- bare Mo(110) slab, surface Mo atom (bonded to 10 Mo, and to N of the adsorbate; 0.1 Å above the adsorbate-free surface's top heavy atom) beside intact adsorbed pyridine, θ = 0.89 nm⁻²: PBEsol ΔSCF on r2SCAN+rVV10 geometries (remark: its lab check passed, but had no case like this) BE(Mo 3d5/2) relative to the Fermi edge with single-line experimental calibration 227.94 eV, Mo 3d5/2 BE shift from the substrate signal 0.04 eV